formula	space group	functional	Ni local moment (4f moments not included) [μ_B]
perovskite TmNiO3	Pnma	r2SCAN+U	1.13